HSE06 run on AlPd2 (Pnma), Mn substituting for Al (Mn_Al), 1 of 8 replaced finished: electronic DOS in a window of about ±0.4 eV centered on the Fermi energy = 0.285 states/eV per atom, spin polarisation of the electronic states near the Fermi level = 0.30 %, total spin magnetic moment of the cell = 4.705 Bohr magnetons, highest spin moment of any atom = 4.383 Bohr magnetons
LDA run on BiSnIn (P3m1), neutral Sn vacancy (V_Sn), supercell size: 27 atoms finished: electronic DOS in a window of about ±0.4 eV centered on the Fermi energy = 0.523 states/eV per atom